DFT results

Formula & Space group & Method & Result & experiment \\
\hline
NaMgAs & P4/nmm & HSE06 & theoretical energy band gap 1.76 eV & - \\
dilithium metasilicate & Cmc2₁ & r2SCAN & crystal density 2.55 g/cm³; formation energy with respect to competing phases -42 meV per atom; E_coh 5.46 eV atom⁻¹ & density = 2.52 g/cm³ \\
RbAu₃S₂ & P3̄m1 & HSE06 & theoretical smallest direct band-gap energy Eg,dir 3.30 eV; crystal density 6.62 g/cm³; formation energy with respect to competing phases -28 meV per atom & - \\
Rb2NaGaAs2 & Pccm & rev-vdW-DF2 & crystal density 3.90 g/cm³; formation energy with respect to competing phases -71 meV per atom & - \\